Calculated properties

AlNiP (Pnma) by PBE => crystal density 4.87 g/cm^3, decomposition energy ΔE_d (compound minus competing phases) 119 meV/atom, cohesive energy per atom 4.36 eV/atom, total density of states (TDOS) at E_F 0.08 per eV per atom
Al2PdS4 (P42/mnm) by r2SCAN+rVV10 => crystal density 3.19 g/cm^3, cohesive energy per atom 4.44 eV/atom
WMoO6 (P21) by r2SCAN+U => crystal density 5.77 g/cm^3, decomposition energy ΔE_d (compound minus competing phases) 9 meV/atom
Bi4Li4U3 (P-3m1) by PBE => crystal density 9.07 g/cm^3, decomposition energy ΔE_d (compound minus competing phases) 159 meV/atom, cohesive energy per atom 3.33 eV/atom, total density of states (TDOS) at E_F 1.64 per eV per atom
Cl6NaRb2Rh (Fm-3m) by PBE => crystal density 3.11 g/cm^3, decomposition energy ΔE_d (compound minus competing phases) -10 meV/atom, cohesive energy per atom 3.14 eV/atom
Ag2LiTaTe4 (P-42m) by r2SCAN+rVV10 => crystal density 6.36 g/cm^3, decomposition energy ΔE_d (compound minus competing phases) 19 meV/atom, cohesive energy per atom 3.69 eV/atom
Fe3O5 (P-1) by r2SCAN+U => crystal density 5.10 g/cm^3, total density of states (TDOS) at E_F 0.053 per eV per atom
AlCl4Sb2Te2 (P-1) by r2SCAN+rVV10 => crystal density 4.02 g/cm^3, decomposition energy ΔE_d (compound minus competing phases) -2 meV/atom, cohesive energy per atom 3.21 eV/atom
Sr2GeTcO6 (P63/mmc) by r2SCAN => crystal density 6.17 g/cm^3, decomposition energy ΔE_d (compound minus competing phases) 81 meV/atom, cohesive energy per atom 5.47 eV/atom
MgFe3O5 (Cmcm) by r2SCAN+U => crystal density 5.03 g/cm^3
Ca2O13Rb2 (Pm) by PBE => crystal density 2.84 g/cm^3, decomposition energy ΔE_d (compound minus competing phases) 61 meV/atom, cohesive energy per atom 3.66 eV/atom, total density of states (TDOS) at E_F 0.13 per eV per atom
double perovskite strontium copper tellurate by r2SCAN+rVV10 => crystal density 6.19 g/cm^3, decomposition energy ΔE_d (compound minus competing phases) -18 meV/atom, cohesive energy per atom 4.86 eV/atom